Crystal; Space group; Theory; Remark; Energy of mixing from PbO2 and HfO2 in the P42/mnm structure [meV/atom]
PbHf3O8; Immm; PET-MAD-S 1.6 (machine-learned potential); doubtful: the cell and its end members may not have kept one structure; 22.10
PbHfO4; I4_1md; DFT-r2SCAN; doubtful: the cell and its end members may not have kept one structure; 33.22